[PBE] orthorhombic NaC₈ (sodium carbide) (Fddd) (remark: doubtful): D(E) averaged from about 0.4 eV below to about 0.4 eV above E_F = 0.187 states/eV per atom
[PBE] HfZr3O8 (Immm): ΔH_f = -3.4 eV/atom